Relaxed structures from a DFT study of the reaction O-WCl4* + NH3 → O-WCl3(NH2)* + HCl (co-reactant's ligand exchange; following O-H* + WCl5 → O-WCl4* + HCl; the grafted W is bonded to one O and one OH of the surface) on α-cristobalite SiO2(101) with 4.9 single silanols per nm²

They can include metastable forms and reference structures, such as a clean host or a free molecule. Learned potentials proposed many of the starting structures, and made any amorphous part.

A slab (Cl4H18NO64Si32W, net moment 1 μB), relaxed in r2SCAN+rVV10 with the first 40 atoms held:
120
Lattice="12.8567 0 0 -2.0524 12.6918 0 0 0 25" pbc="T T F"
H 7.08 2.814 6
H 3.353 5.987 6
H -0.375 9.16 6
H 8.755 12.333 6
H 1.73 0.184 6.474
H 10.859 3.357 6.474
H 7.132 6.53 6.474
H 3.405 9.703 6.474
O 5.86 1.102 7.332
O 2.133 4.275 7.332
O 11.262 7.448 7.332
O 7.535 10.621 7.332
Si 6.589 2.542 7.355
Si 2.862 5.715 7.355
Si -0.866 8.888 7.355
Si 8.264 12.061 7.355
Si 2.254 0.295 7.843
O 9.267 0.518 7.774
Si 11.383 3.467 7.843
O 5.539 3.691 7.774
Si 7.656 6.64 7.843
O 1.812 6.864 7.774
Si 3.929 9.813 7.843
O 10.941 10.037 7.774
O 0 2.816 7.898
O 9.129 5.989 7.898
O 5.402 9.162 7.898
O 1.675 12.335 7.898
Si 5.232 0.017 8.345
O 2.383 1.84 8.29
Si 1.505 3.19 8.345
O 11.512 5.013 8.29
Si 10.634 6.363 8.345
O 7.785 8.186 8.29
Si 6.907 9.536 8.345
O 4.058 11.358 8.29
O 7.806 2.577 8.414
O 4.078 5.75 8.414
O 0.351 8.923 8.414
O 9.481 12.096 8.414
Si 9.108 1.72 8.85
Si 1.65 8.065 8.848
Si 10.776 11.239 8.849
O 10.408 2.677 8.863
Si 5.379 4.89 8.853
O 6.678 5.85 8.863
O 2.951 9.023 8.867
O -0.77 12.185 8.867
O 5.235 0.638 9.838
O 1.539 3.841 9.816
O 10.675 7.012 9.82
O 6.912 10.172 9.829
O 8.934 1.14 10.346
O 5.205 4.297 10.345
O 1.454 7.485 10.345
O 10.54 10.673 10.342
O 0.192 2.101 11.235
O 9.254 5.321 11.22
Si 4.644 0.412 11.32
Si 0.91 3.552 11.268
Si 10.029 6.74 11.269
O 5.519 8.506 11.294
Si 6.301 9.924 11.299
O 1.841 11.661 11.348
O -0.157 4.712 11.621
O 9.007 7.931 11.631
O 3.607 1.586 11.699
O 5.289 11.12 11.686
Si 9.474 1.349 11.86
Si 5.723 4.498 11.869
Si 1.961 7.624 11.872
O -0.296 10.175 11.945
Si 11.082 10.828 11.858
O 10.946 0.722 12.055
O 7.199 3.884 12.086
O 3.444 7.031 12.07
O 9.6 2.913 12.237
O 5.844 6.066 12.232
O 2.067 9.185 12.317
Si 1.214 10.55 12.325
O -1.603 12.375 12.291
O 5.845 0.46 12.397
Si 12.487 1.077 12.367
O 2.089 3.626 12.366
Si 8.739 4.274 12.352
O 11.203 6.748 12.383
Si 4.981 7.42 12.373
O 7.492 9.945 12.387
O 8.441 0.582 12.834
Si 3.388 2.765 12.801
O 4.691 3.724 12.842
Si -0.361 5.851 12.757
O 0.943 6.812 12.826
Si 8.789 9.063 12.772
O 10.08 10.035 12.843
Si 5.11 12.291 12.787
O -0.195 1.781 13.822
O 8.938 4.952 13.82
O 5.087 8.026 13.878
O 1.292 11.155 13.853
O 2.989 2.177 14.25
H 9.832 4.9 14.185
O -0.721 5.155 14.182
H 5.976 8.197 14.214
O 8.42 8.371 14.194
O 4.879 11.585 14.233
H 0.638 1.618 14.286
H -0.342 4.287 14.358
H 8.817 7.519 14.4
H 3.587 1.616 14.765
H 3.632 10.098 14.823
H 2.66 8.782 14.864
H 4.436 12.133 14.9
Cl -0.209 9.038 15.302
N 2.897 9.633 15.367
W 1.091 10.921 15.676
Cl 4.635 0.088 16.03
Cl -0.737 12.26 16.01
H 3.313 9.345 16.247
Cl 1.398 10.327 17.871

A slab (Cl4H18NO64Si32W, net moment 1 μB), relaxed in r2SCAN+rVV10 with the first 40 atoms held:
120
Lattice="12.8567 0 0 -2.0524 12.6918 0 0 0 25" pbc="T T F"
H 7.08 2.814 6
H 3.353 5.987 6
H -0.375 9.16 6
H 8.755 12.333 6
H 1.73 0.184 6.474
H 10.859 3.357 6.474
H 7.132 6.53 6.474
H 3.405 9.703 6.474
O 5.86 1.102 7.332
O 2.133 4.275 7.332
O 11.262 7.448 7.332
O 7.535 10.621 7.332
Si 6.589 2.542 7.355
Si 2.862 5.715 7.355
Si -0.866 8.888 7.355
Si 8.264 12.061 7.355
Si 2.254 0.295 7.843
O 9.267 0.518 7.774
Si 11.383 3.467 7.843
O 5.539 3.691 7.774
Si 7.656 6.64 7.843
O 1.812 6.864 7.774
Si 3.929 9.813 7.843
O 10.941 10.037 7.774
O 0 2.816 7.898
O 9.129 5.989 7.898
O 5.402 9.162 7.898
O 1.675 12.335 7.898
Si 5.232 0.017 8.345
O 2.383 1.84 8.29
Si 1.505 3.19 8.345
O 11.512 5.013 8.29
Si 10.634 6.363 8.345
O 7.785 8.186 8.29
Si 6.907 9.536 8.345
O 4.058 11.358 8.29
O 7.806 2.577 8.414
O 4.078 5.75 8.414
O 0.351 8.923 8.414
O 9.481 12.096 8.414
Si 9.107 1.719 8.849
Si 1.65 8.065 8.848
Si 10.776 11.239 8.848
O 10.408 2.676 8.863
Si 5.379 4.89 8.853
O 6.678 5.85 8.863
O 2.951 9.023 8.867
O -0.77 12.186 8.866
O 5.237 0.64 9.837
O 1.541 3.84 9.816
O 10.668 7.009 9.823
O 6.913 10.174 9.828
O 8.931 1.128 10.339
O 5.208 4.294 10.344
O 1.456 7.486 10.345
O 10.543 10.672 10.34
O 0.19 2.107 11.236
O 9.258 5.324 11.242
Si 4.651 0.413 11.32
Si 0.914 3.554 11.27
Si 10.033 6.743 11.28
O 5.53 8.5 11.293
Si 6.304 9.922 11.299
O 1.853 11.659 11.346
O -0.149 4.717 11.624
O 3.611 1.582 11.704
O 9.017 7.938 11.651
O 5.287 11.113 11.69
Si 9.481 1.338 11.849
Si 5.732 4.492 11.867
Si 1.97 7.622 11.87
O -0.285 10.175 11.934
Si 11.094 10.833 11.851
O 10.952 0.706 12.035
O 7.205 3.872 12.08
O 3.453 7.029 12.062
O 9.611 2.902 12.216
O 5.853 6.06 12.229
O 2.077 9.183 12.317
Si 1.223 10.548 12.321
O -1.586 12.38 12.28
O 5.854 0.462 12.395
Si 12.489 1.073 12.36
O 2.095 3.623 12.367
Si 8.746 4.259 12.357
O 11.214 6.754 12.387
Si 4.991 7.413 12.37
O 7.496 9.948 12.386
O 8.452 0.573 12.831
Si 3.394 2.764 12.804
O 4.698 3.722 12.84
Si -0.352 5.856 12.76
O 0.955 6.812 12.828
Si 8.799 9.081 12.779
O 10.094 10.049 12.842
Si 5.116 12.289 12.787
O -0.208 1.77 13.82
O 8.938 4.898 13.839
O 5.092 8.018 13.875
O 1.294 11.153 13.85
H 9.836 4.869 14.194
O -0.711 5.163 14.187
H 5.981 8.174 14.221
O 8.425 8.427 14.217
O 4.882 11.59 14.236
H 0.597 1.566 14.313
O 3.002 2.18 14.256
H -0.317 4.304 14.374
H 8.954 7.695 14.544
H 3.602 1.62 14.769
H 2.671 8.803 14.815
H 3.647 10.114 14.842
H 4.442 12.144 14.901
Cl -0.205 9.031 15.293
N 2.902 9.633 15.356
W 1.096 10.917 15.672
Cl 4.635 0.082 16.037
Cl -0.738 12.253 16.005
H 3.3 9.31 16.231
Cl 1.4 10.314 17.865

A slab (Cl4H18NO64Si32W, net moment 1 μB), relaxed in r2SCAN+rVV10 with the first 40 atoms held:
120
Lattice="12.8567 0 0 -2.0524 12.6918 0 0 0 25" pbc="T T F"
H 7.08 2.814 6
H 3.353 5.987 6
H -0.375 9.16 6
H 8.755 12.333 6
H 1.73 0.184 6.474
H 10.859 3.357 6.474
H 7.132 6.53 6.474
H 3.405 9.703 6.474
O 5.86 1.102 7.332
O 2.133 4.275 7.332
O 11.262 7.448 7.332
O 7.535 10.621 7.332
Si 6.589 2.542 7.355
Si 2.862 5.715 7.355
Si -0.866 8.888 7.355
Si 8.264 12.061 7.355
Si 2.254 0.295 7.843
O 9.267 0.518 7.774
Si 11.383 3.467 7.843
O 5.539 3.691 7.774
Si 7.656 6.64 7.843
O 1.812 6.864 7.774
Si 3.929 9.813 7.843
O 10.941 10.037 7.774
O 0 2.816 7.898
O 9.129 5.989 7.898
O 5.402 9.162 7.898
O 1.675 12.335 7.898
Si 5.232 0.017 8.345
O 2.383 1.84 8.29
Si 1.505 3.19 8.345
O 11.512 5.013 8.29
Si 10.634 6.363 8.345
O 7.785 8.186 8.29
Si 6.907 9.536 8.345
O 4.058 11.358 8.29
O 7.806 2.577 8.414
O 4.078 5.75 8.414
O 0.351 8.923 8.414
O 9.481 12.096 8.414
Si 9.103 1.721 8.844
Si 5.379 4.891 8.849
Si 10.774 11.24 8.848
O 10.41 2.671 8.865
O 6.681 5.846 8.863
Si 1.652 8.064 8.851
O 2.951 9.023 8.865
O -0.772 12.187 8.867
O 5.27 0.62 9.847
O 1.525 3.806 9.839
O 10.685 7 9.825
O 6.932 10.18 9.822
O 8.877 1.152 10.332
O 5.193 4.296 10.338
O 1.472 7.476 10.345
O 10.527 10.688 10.346
O 9.308 5.255 11.205
O 5.546 8.471 11.237
Si 4.665 0.368 11.322
O 0.193 2.071 11.298
Si 0.934 3.512 11.307
Si 10.053 6.69 11.272
Si 6.304 9.9 11.281
O 1.789 11.66 11.29
O 9.005 7.853 11.65
O 3.66 1.576 11.688
O -0.132 4.664 11.701
O 5.282 11.085 11.66
Si 9.44 1.302 11.838
Si 5.743 4.493 11.849
O 10.91 0.641 11.929
Si 2.002 7.649 11.867
O -0.314 10.166 11.936
Si 11.058 10.796 11.866
O 7.215 3.852 12.019
O 3.477 7.042 12.06
O 5.876 6.054 12.221
O 9.612 2.856 12.272
Si 8.75 4.223 12.328
O 2.081 9.216 12.268
Si 1.199 10.556 12.299
Si 12.412 1.03 12.365
O 2.116 3.556 12.404
O 11.226 6.693 12.388
Si 5.02 7.418 12.357
O 7.496 9.898 12.37
O -1.667 12.329 12.387
O 5.815 0.327 12.454
O 8.424 0.544 12.821
Si 3.45 2.734 12.805
O 4.727 3.723 12.839
Si -0.299 5.861 12.776
O 0.978 6.841 12.821
Si 8.775 9.002 12.769
O 10.069 9.973 12.837
Si 5.124 12.208 12.827
O 8.9 4.927 13.794
O 5.16 8.051 13.838
O 1.283 11.187 13.814
O 12.519 1.626 13.874
H 12.399 2.569 14.025
O -0.529 5.143 14.227
H 6.046 8.207 14.187
O 8.415 8.318 14.198
O 3.156 2.107 14.27
H 9.734 4.779 14.252
H 8.722 7.417 14.346
O 5.112 11.58 14.303
H 4.455 10.939 14.596
H 3.874 1.676 14.759
H -1.256 12.065 14.822
H 1.893 0.583 14.928
H -0.199 5.612 14.999
Cl -0.421 9.21 15.222
N -0.495 12.425 15.393
W 1.135 10.922 15.646
Cl 2.87 9.426 15.81
Cl 4.623 0.037 16.104
H 1.155 0.015 16.281
Cl 0.473 10.907 17.845

A slab (Cl4H18NO64Si32W, net moment 1 μB), relaxed in r2SCAN+rVV10 with the first 40 atoms held:
120
Lattice="12.8567 0 0 -2.0524 12.6918 0 0 0 25" pbc="T T F"
H 7.08 2.814 6
H 3.353 5.987 6
H -0.375 9.16 6
H 8.755 12.333 6
H 1.73 0.184 6.474
H 10.859 3.357 6.474
H 7.132 6.53 6.474
H 3.405 9.703 6.474
O 5.86 1.102 7.332
O 2.133 4.275 7.332
O 11.262 7.448 7.332
O 7.535 10.621 7.332
Si 6.589 2.542 7.355
Si 2.862 5.715 7.355
Si -0.866 8.888 7.355
Si 8.264 12.061 7.355
Si 2.254 0.294 7.843
O 9.266 0.518 7.774
Si 11.383 3.467 7.843
O 5.539 3.691 7.774
Si 7.656 6.64 7.843
O 1.812 6.864 7.774
Si 3.929 9.813 7.843
O 10.942 10.037 7.774
O 0 2.816 7.898
O 9.129 5.989 7.898
O 5.402 9.162 7.898
O 1.675 12.335 7.898
Si 5.232 0.017 8.345
O 2.383 1.84 8.29
Si 1.505 3.19 8.345
O 11.512 5.013 8.29
Si 10.634 6.363 8.345
O 7.785 8.186 8.29
Si 6.907 9.536 8.345
O 4.058 11.358 8.29
O 7.806 2.577 8.414
O 4.078 5.75 8.414
O 0.351 8.923 8.414
O 9.48 12.096 8.414
Si 9.103 1.721 8.844
Si 5.378 4.891 8.85
Si 10.774 11.24 8.848
O 10.411 2.671 8.866
O 6.681 5.846 8.864
Si 1.652 8.064 8.85
O 2.951 9.024 8.866
O -0.772 12.187 8.868
O 5.273 0.621 9.846
O 1.528 3.809 9.837
O 10.681 6.997 9.828
O 6.933 10.181 9.822
O 8.88 1.15 10.332
O 5.187 4.296 10.337
O 1.473 7.477 10.345
O 10.529 10.687 10.345
O 9.31 5.259 11.223
O 5.559 8.466 11.24
Si 4.672 0.369 11.322
O 0.197 2.075 11.297
Si 0.94 3.516 11.307
Si 10.059 6.692 11.282
Si 6.309 9.9 11.282
O 1.799 11.659 11.293
O 3.663 1.574 11.688
O -0.127 4.666 11.703
O 9.016 7.859 11.665
O 5.282 11.08 11.664
Si 9.447 1.297 11.836
Si 5.747 4.487 11.846
O 10.919 0.639 11.925
Si 2.01 7.648 11.864
O -0.307 10.164 11.93
Si 11.067 10.8 11.862
O 7.218 3.841 12.002
O 3.485 7.039 12.051
O 5.884 6.047 12.222
O 9.616 2.851 12.272
Si 8.749 4.214 12.331
O 2.09 9.214 12.267
Si 1.206 10.552 12.296
Si 12.421 1.031 12.361
O 2.123 3.558 12.402
O 11.238 6.697 12.392
Si 5.028 7.412 12.356
O 7.503 9.906 12.37
O -1.652 12.334 12.378
O 5.823 0.331 12.452
O 8.435 0.536 12.821
Si 3.454 2.733 12.804
O 4.734 3.717 12.841
Si -0.29 5.863 12.78
O 0.989 6.841 12.823
Si 8.783 9.016 12.775
O 10.079 9.985 12.839
Si 5.129 12.207 12.827
O 8.883 4.902 13.805
O 5.16 8.042 13.839
O 1.282 11.178 13.815
O 12.526 1.622 13.872
H 12.416 2.566 14.024
O -0.508 5.146 14.232
H 6.044 8.197 14.193
O 8.415 8.353 14.211
O 3.154 2.105 14.268
H 9.678 4.692 14.303
O 5.112 11.583 14.305
H 8.79 7.491 14.414
H 4.447 10.952 14.601
H 3.87 1.672 14.759
H 1.876 0.553 14.89
H -1.288 12.041 14.875
H -0.178 5.619 15.001
Cl -0.422 9.197 15.213
N -0.499 12.415 15.397
W 1.13 10.91 15.644
Cl 2.867 9.416 15.812
Cl 4.614 0.026 16.109
H 1.195 0.042 16.291
Cl 0.464 10.889 17.842

A slab (Cl3H17NO64Si32W, net moment 1 μB), relaxed in r2SCAN+rVV10 with the first 40 atoms held:
118
Lattice="12.8567 0 0 -2.0524 12.6918 0 0 0 25" pbc="T T F"
H 7.08 2.814 6
H 3.353 5.987 6
H -0.375 9.16 6
H 8.755 12.333 6
H 1.73 0.184 6.474
H 10.859 3.357 6.474
H 7.132 6.53 6.474
H 3.405 9.703 6.474
O 5.86 1.102 7.332
O 2.133 4.275 7.332
O 11.262 7.448 7.332
O 7.535 10.621 7.332
Si 6.589 2.542 7.355
Si 2.862 5.715 7.355
Si -0.866 8.888 7.355
Si 8.264 12.061 7.355
Si 2.254 0.295 7.843
O 9.267 0.518 7.774
Si 11.383 3.467 7.843
O 5.539 3.691 7.774
Si 7.656 6.64 7.843
O 1.812 6.864 7.774
Si 3.929 9.813 7.843
O 10.941 10.037 7.774
O 0 2.816 7.898
O 9.129 5.989 7.898
O 5.402 9.162 7.898
O 1.675 12.335 7.898
Si 5.232 0.017 8.345
O 2.383 1.84 8.29
Si 1.505 3.19 8.345
O 11.512 5.013 8.29
Si 10.634 6.363 8.345
O 7.785 8.186 8.29
Si 6.907 9.536 8.345
O 4.058 11.358 8.29
O 7.806 2.577 8.414
O 4.078 5.75 8.414
O 0.351 8.923 8.414
O 9.481 12.096 8.414
Si 1.652 8.066 8.846
Si 9.104 1.718 8.86
O 10.406 2.674 8.864
Si 5.378 4.892 8.854
O 6.68 5.848 8.863
O 2.952 9.023 8.864
Si 10.784 11.238 8.858
O -0.776 12.198 8.861
O 5.204 0.675 9.818
O 1.506 3.849 9.811
O 10.644 6.999 9.827
O 6.946 10.193 9.813
O 1.47 7.473 10.338
O 8.911 1.153 10.367
O 5.185 4.332 10.357
O 10.639 10.662 10.364
O 0.016 2.221 11.241
Si 0.811 3.633 11.245
O 5.447 8.545 11.2
Si 6.25 9.952 11.238
Si 4.531 0.477 11.27
O 9.183 5.36 11.27
Si 9.967 6.778 11.271
O 1.67 11.764 11.276
O 5.225 11.161 11.545
O 3.555 1.707 11.629
O -0.198 4.857 11.555
O 8.956 7.999 11.585
Si 9.361 1.359 11.915
Si 5.64 4.566 11.896
Si 1.918 7.722 11.87
Si 11.066 10.909 11.914
O 10.838 0.779 12.182
O 7.104 3.955 12.163
O 5.773 6.14 12.244
O 3.395 7.149 12.179
O 2.02 9.296 12.212
O -1.7 12.485 12.243
O 5.737 0.467 12.349
O 9.451 2.924 12.296
O -0.325 10.331 12.266
Si 12.388 1.173 12.39
O 1.97 3.684 12.363
Si 8.652 4.321 12.407
O 11.125 6.822 12.403
Si 4.952 7.518 12.359
O 7.389 9.974 12.383
Si 1.24 10.7 12.427
Si -0.409 5.95 12.735
Si 8.721 9.12 12.736
Si 4.97 12.273 12.691
Si 3.287 2.838 12.772
O 4.567 3.828 12.849
O 0.865 6.951 12.828
O 9.983 10.124 12.83
O 8.313 0.534 12.85
O -0.208 1.855 13.844
O 5.224 8.241 13.802
O 1.699 11.311 13.848
O 8.882 5.009 13.865
O -0.736 5.208 14.144
H 6.134 8.181 14.133
O 8.35 8.395 14.146
H 4.967 10.491 14.085
O 4.579 11.383 14.051
H 0.701 1.809 14.179
O 2.868 2.19 14.19
H 9.774 4.935 14.23
H -0.336 4.347 14.31
H 8.762 7.549 14.348
H 2.386 8.937 14.44
H 3.566 1.743 14.708
N 2.787 9.402 15.246
Cl 5.334 0.949 15.487
W 2.74 11.302 15.493
H 3.385 8.778 15.774
Cl 1.027 11.581 16.898
Cl 4.436 10.929 17.022

A slab (Cl3H17NO64Si32W, net moment 1 μB), relaxed in r2SCAN+rVV10 with the first 40 atoms held:
118
Lattice="12.8567 0 0 -2.0524 12.6918 0 0 0 25" pbc="T T F"
H 7.08 2.814 6
H 3.353 5.987 6
H -0.375 9.16 6
H 8.755 12.333 6
H 1.73 0.184 6.474
H 10.859 3.357 6.474
H 7.132 6.53 6.474
H 3.405 9.703 6.474
O 5.86 1.102 7.332
O 2.133 4.275 7.332
O 11.262 7.448 7.332
O 7.535 10.621 7.332
Si 6.589 2.542 7.355
Si 2.862 5.715 7.355
Si -0.866 8.888 7.355
Si 8.264 12.061 7.355
Si 2.254 0.295 7.843
O 9.267 0.518 7.774
Si 11.383 3.467 7.843
O 5.539 3.691 7.774
Si 7.656 6.64 7.843
O 1.812 6.864 7.774
Si 3.929 9.813 7.843
O 10.941 10.037 7.774
O 0 2.816 7.898
O 9.129 5.989 7.898
O 5.402 9.162 7.898
O 1.675 12.335 7.898
Si 5.232 0.017 8.345
O 2.383 1.84 8.29
Si 1.505 3.19 8.345
O 11.512 5.013 8.29
Si 10.634 6.363 8.345
O 7.785 8.186 8.29
Si 6.907 9.536 8.345
O 4.058 11.358 8.29
O 7.806 2.577 8.414
O 4.078 5.75 8.414
O 0.351 8.923 8.414
O 9.481 12.096 8.414
Si 1.652 8.063 8.849
Si 9.104 1.717 8.86
O 10.406 2.673 8.864
Si 5.378 4.894 8.856
O 6.681 5.848 8.862
O 2.949 9.025 8.862
Si 10.784 11.237 8.856
O -0.776 12.199 8.861
O 5.211 0.67 9.824
O 1.494 3.85 9.812
O 10.633 7.004 9.825
O 6.96 10.195 9.809
O 1.476 7.455 10.334
O 8.909 1.15 10.366
O 5.189 4.349 10.367
O 10.638 10.657 10.36
Si 0.786 3.659 11.243
O 5.416 8.575 11.183
Si 6.232 9.973 11.219
Si 4.521 0.513 11.272
O -0.011 2.248 11.255
O 9.158 5.378 11.272
Si 9.942 6.797 11.264
O 1.608 11.833 11.293
O -0.218 4.886 11.548
O 5.217 11.203 11.477
O 3.573 1.771 11.606
O 8.931 8.022 11.569
Si 9.338 1.365 11.918
Si 5.628 4.61 11.907
Si 1.912 7.745 11.869
Si 11.043 10.922 11.91
O 2.009 9.339 12.1
O 10.816 0.794 12.206
O 7.083 3.989 12.204
O 5.764 6.184 12.246
O 3.385 7.175 12.188
O -1.721 12.501 12.22
O 9.419 2.933 12.287
O -0.352 10.344 12.289
O 5.702 0.465 12.381
Si 12.368 1.187 12.395
O 1.946 3.714 12.363
Si 8.64 4.339 12.416
O 11.094 6.847 12.401
Si 4.936 7.561 12.364
O 7.36 9.995 12.379
Si 1.216 10.705 12.384
Si -0.429 5.988 12.724
Si 8.693 9.138 12.725
Si 4.949 12.259 12.671
O 8.282 0.539 12.846
Si 3.276 2.883 12.756
O 0.837 6.989 12.81
O 9.952 10.148 12.824
O 4.544 3.882 12.861
O 5.234 8.31 13.784
O 1.699 11.282 13.836
O -0.21 1.842 13.858
O 8.904 5.018 13.873
O 4.557 11.329 13.99
H 0.715 1.842 14.148
O -0.765 5.249 14.134
H 6.125 8.202 14.146
O 8.341 8.408 14.137
H 5.019 10.476 14.064
O 2.848 2.203 14.161
H 9.815 4.974 14.196
H -0.307 4.429 14.342
H 8.747 7.554 14.32
H 3.503 1.707 14.683
Cl 2.308 8.788 15.317
W 2.632 11.091 15.459
Cl 4.992 0.72 15.775
N 1.233 11.133 16.732
Cl 4.436 10.686 16.84
H 0.743 10.309 17.055
H 0.934 11.984 17.192

A slab (Cl3H17NO64Si32W, net moment 1 μB), relaxed in r2SCAN+rVV10 with the first 40 atoms held:
118
Lattice="12.8567 0 0 -2.0524 12.6918 0 0 0 25" pbc="T T F"
H 7.08 2.814 6
H 3.353 5.987 6
H -0.375 9.16 6
H 8.755 12.333 6
H 1.73 0.184 6.474
H 10.859 3.357 6.474
H 7.132 6.53 6.474
H 3.405 9.703 6.474
O 5.86 1.102 7.332
O 2.133 4.275 7.332
O 11.262 7.448 7.332
O 7.535 10.621 7.332
Si 6.589 2.542 7.355
Si 2.862 5.715 7.355
Si -0.866 8.888 7.355
Si 8.264 12.061 7.355
Si 2.254 0.295 7.843
O 9.267 0.518 7.774
Si 11.383 3.467 7.843
O 5.539 3.691 7.774
Si 7.656 6.64 7.843
O 1.812 6.864 7.774
Si 3.929 9.813 7.843
O 10.941 10.037 7.774
O 0 2.816 7.898
O 9.129 5.989 7.898
O 5.402 9.162 7.898
O 1.675 12.335 7.898
Si 5.232 0.017 8.345
O 2.383 1.84 8.29
Si 1.505 3.19 8.345
O 11.512 5.013 8.29
Si 10.634 6.363 8.345
O 7.785 8.186 8.29
Si 6.907 9.536 8.345
O 4.058 11.358 8.29
O 7.806 2.577 8.414
O 4.078 5.75 8.414
O 0.351 8.923 8.414
O 9.481 12.096 8.414
Si 1.653 8.062 8.849
Si 9.105 1.719 8.857
O 10.406 2.675 8.864
Si 5.377 4.888 8.851
O 6.677 5.848 8.863
O 2.95 9.025 8.863
Si 10.785 11.238 8.857
O -0.776 12.2 8.861
O 5.214 0.695 9.809
O 1.5 3.866 9.803
O 10.64 7.01 9.823
O 6.91 10.192 9.819
O 5.187 4.28 10.335
O 1.488 7.453 10.337
O 8.925 1.153 10.365
O 10.653 10.663 10.366
Si 0.809 3.677 11.241
Si 4.524 0.524 11.253
O 0.015 2.265 11.254
O 9.145 5.414 11.272
Si 9.952 6.819 11.266
O 5.422 8.598 11.278
Si 6.228 10 11.263
O 1.656 11.814 11.252
O -0.197 4.904 11.546
O 3.542 1.751 11.598
O 8.959 8.058 11.571
O 5.212 11.225 11.559
Si 9.382 1.4 11.903
Si 5.644 4.548 11.867
Si 1.929 7.737 11.87
Si 11.075 10.938 11.912
O 5.779 6.133 12.127
O 2.037 9.328 12.111
O 10.849 0.809 12.199
O 9.483 2.972 12.245
O 7.107 3.942 12.159
O 3.392 7.148 12.21
O -1.688 12.517 12.213
O 1.978 3.745 12.348
O -0.314 10.364 12.285
O 5.711 0.512 12.352
Si 12.402 1.203 12.396
Si 8.648 4.346 12.395
O 11.106 6.853 12.402
Si 4.958 7.492 12.372
O 7.395 10.038 12.381
Si 1.258 10.709 12.364
Si -0.417 5.995 12.728
Si 8.72 9.172 12.727
Si 4.971 12.351 12.693
Si 3.276 2.868 12.757
O 4.573 3.837 12.846
O 0.847 7.007 12.827
O 9.991 10.165 12.836
O 8.315 0.612 12.851
O 1.768 11.322 13.794
O -0.179 1.861 13.855
O 8.876 5.004 13.865
O 5.252 8.05 13.871
O 2.815 2.204 14.149
O -0.74 5.253 14.138
H 6.176 8.143 14.146
O 8.341 8.444 14.134
O 4.619 11.558 14.111
H 0.745 1.856 14.155
H 9.774 4.946 14.219
H -0.308 4.412 14.326
H 8.795 7.629 14.37
H 3.428 1.676 14.708
H 5.284 11.555 14.816
H 3.723 8.656 14.853
N 2.865 9.103 15.177
W 2.674 10.994 15.408
H 2.191 8.423 15.513
Cl 4.706 0.684 15.914
Cl 0.93 10.589 16.766
Cl 4.487 10.96 16.908

A slab (Cl3H17NO64Si32W, net moment 1 μB), relaxed in r2SCAN+rVV10 with the first 40 atoms held:
118
Lattice="12.8567 0 0 -2.0524 12.6918 0 0 0 25" pbc="T T F"
H 7.08 2.814 6
H 3.353 5.987 6
H -0.375 9.16 6
H 8.755 12.333 6
H 1.73 0.184 6.474
H 10.859 3.357 6.474
H 7.132 6.53 6.474
H 3.405 9.703 6.474
O 5.86 1.102 7.332
O 2.133 4.275 7.332
O 11.262 7.448 7.332
O 7.535 10.621 7.332
Si 6.589 2.542 7.355
Si 2.862 5.715 7.355
Si -0.866 8.888 7.355
Si 8.264 12.061 7.355
Si 2.254 0.294 7.843
O 9.266 0.518 7.774
Si 11.383 3.467 7.843
O 5.539 3.691 7.774
Si 7.656 6.64 7.843
O 1.812 6.864 7.774
Si 3.929 9.813 7.843
O 10.942 10.037 7.774
O 0 2.816 7.898
O 9.129 5.989 7.898
O 5.402 9.162 7.898
O 1.675 12.335 7.898
Si 5.232 0.017 8.345
O 2.383 1.84 8.29
Si 1.505 3.19 8.345
O 11.512 5.013 8.29
Si 10.634 6.363 8.345
O 7.785 8.186 8.29
Si 6.907 9.536 8.345
O 4.058 11.358 8.29
O 7.806 2.577 8.414
O 4.078 5.75 8.414
O 0.351 8.923 8.414
O 9.48 12.096 8.414
Si 9.105 1.718 8.858
O 10.407 2.674 8.864
Si 5.378 4.893 8.854
O 6.68 5.848 8.862
Si 1.652 8.062 8.85
O 2.949 9.026 8.862
Si 10.784 11.238 8.856
O -0.777 12.199 8.861
O 5.211 0.674 9.822
O 1.493 3.854 9.81
O 10.634 7.01 9.822
O 6.944 10.19 9.814
O 1.485 7.451 10.334
O 8.917 1.152 10.365
O 5.191 4.324 10.356
O 10.639 10.657 10.36
Si 0.785 3.673 11.242
O 5.394 8.602 11.222
Si 6.221 9.991 11.234
Si 4.515 0.525 11.267
O -0.014 2.264 11.26
O 9.138 5.404 11.266
Si 9.935 6.815 11.259
O 1.604 11.843 11.291
O -0.218 4.903 11.544
O 5.225 11.237 11.492
O 3.562 1.781 11.595
O 8.934 8.05 11.558
Si 9.349 1.389 11.912
Si 5.631 4.602 11.893
Si 1.916 7.748 11.87
Si 11.045 10.931 11.908
O 2.009 9.345 12.085
O 10.82 0.807 12.215
O 7.086 3.984 12.201
O 5.765 6.18 12.192
O 3.381 7.174 12.208
O -1.716 12.512 12.205
O 9.44 2.961 12.259
O -0.351 10.352 12.292
O 5.69 0.486 12.382
Si 12.374 1.197 12.397
O 1.947 3.731 12.361
Si 8.639 4.354 12.406
O 11.084 6.857 12.399
Si 4.938 7.551 12.38
O 7.358 10.013 12.389
Si 1.217 10.708 12.377
Si 3.273 2.893 12.749
Si -0.435 6.003 12.72
Si 8.693 9.155 12.722
Si 4.953 12.304 12.674
O 8.281 0.588 12.846
O 0.829 7.006 12.809
O 9.952 10.166 12.827
O 4.547 3.883 12.855
O 5.256 8.221 13.826
O 1.708 11.28 13.831
O -0.196 1.839 13.863
O 8.906 5.023 13.866
O 4.572 11.421 14.025
H 0.733 1.851 14.142
O -0.774 5.264 14.13
H 6.167 8.144 14.145
O 8.349 8.413 14.13
O 2.842 2.208 14.15
H 9.818 4.98 14.186
H 8.767 7.564 14.311
H 5.176 10.705 14.27
H -0.292 4.462 14.356
H 3.489 1.708 14.678
Cl 2.339 8.772 15.288
W 2.612 11.076 15.463
Cl 4.906 0.703 15.845
N 1.203 11.059 16.723
Cl 4.43 10.686 16.841
H 0.727 10.217 17.021
H 0.877 11.894 17.192
